Computed values

Within LAK ΔSCF on r2SCAN geometries, an O atom (neighbours Ga at 1.81 Å (which has 4 O), Zn at 1.95 Å (5 O), In at 2.16 Å (5 O); 3.08 Å from the defect) at an O vacancy holding one H (charge +1; as H on metal; the missing O was bonded to 2 In, 1 Ga and 1 Zn; nearest metals Ga at 1.8 Å, In at 2.2 Å, In at 2.6 Å, Zn at 3.6 Å and Zn at 3.7 Å) in InGaZnO4 in a low-density amorphous state at 5.53 g/cm³ (remark: not checked against measurements; a learned potential made the glass; includes a lasting rearrangement of the glass; without the cell's charged background, about 0.2 eV higher per unit of positive charge) is found to have a core-level O 1s binding-energy shift (relative to its element's mean in the defect-free film) of -0.66 eV.